Calculated properties

With evGW0@r2SCAN, we obtain for a nanosheet of γ-InSe (1 layer thick) a computed smallest direct gap of 3.366 eV. Experimentally, bulk InSe (rhombohedral, R3m) has a smallest direct gap of 1.35 eV.